First-principles data

Calculations on Mn2FeCo (P4/mmm) with revPBE yield a N(E_F) of 0.803 states/eV per atom, an avg. Fermi velocity v_F of 2.600 10⁵ m/s, a spin polarisation of the electronic states near the Fermi level of 80.30 % and a largest single-site spin moment (m_max) of 2.635 μB.
With HSE06@PBE, we obtain for PbSrHfZrO6 (F-43m) a calculated VBM–CBM gap of 4.60 eV.
With rev-vdW-DF2, we obtain for Al2Ga3N3As2 (R3m) a cell volume per atom of 15.8 A^3/atom.
With DFT-PBE, we obtain for InGa2PSb2 (Imm2) (+2.4% uniaxial strain along [100]) an energy difference ΔE with respect to the unstrained lattice of 3.675 meV/atom and a uniaxial stress σ (positive in tension) of 1.676 GPa.
Calculations on CuAu-ordered GaSb0.5As0.5 (-1.6% biaxial strain in the (110) plane) with DFT-PBE yield a lattice strain Δd/d_0 of the (110) planes of 1.413 %.
With DFT-PBE, we obtain for indium tantalate (Cmmm) (+2% biaxial strain in the (100) plane) a unit-cell parameter a of 6.782 Å, a b-axis length of 7.239 Å, a unit-cell parameter c of 3.229 Å, a ρ_calc of 7.537 g/cc, a nearest-neighbor distance averaged over all atoms of 2.032 Å and a d_min(In–first shell) of 2.146 Å.
With PET-MAD-S 1.6 (machine-learned potential), we obtain for InGa2N2Sb (P3m1) a minimum optical phonon frequency ω_min at the Γ point (imaginary modes negative) of 35.57 1/cm.
With DFT-PBE, we obtain for Ca2TiMoO6 (P4/mmm) a cell volume per atom of 12.0 A^3/atom.